DFT results

gas-phase dissociative electron attachment e⁻ + IrCp(CO)(py) → IrCp(CO)⁻ + pyridine, py: pyridine
functional: PBE0-D3(BJ)//ωB97X-D3(BJ)
remark: not checked against measurements
thermochemical threshold energy at 0 K: 0.29 eV

Si3H8* → SiH3SiH2* + SiH3* on TiSi(210) (Si-term., b < c < a)
functional: RPBE//rev-vdW-DF2
remark: not checked against measurements; an adsorbate has partly split
reaction energy (each species adsorbed separately): -0.51 eV